DFT results

- rhombohedral perovskite LaAlO<sub>3</sub>, La-site Sr, 1 out of 8: PET-OMAD-S (machine-learned potential) substitution energy -0.44 eV